{"compound": "tetragonal In1 Mg1 Pd1 Ti1", "space_group": "P4mm, no. 99", "system": "in the unit cell of MgTiCuIn", "method": "HSEsol", "N(E) within ~0.2 eV of E_F [states/eV per atom]": 0.506, "average band velocity magnitude at E_F [10⁵ m/s]": 4.955}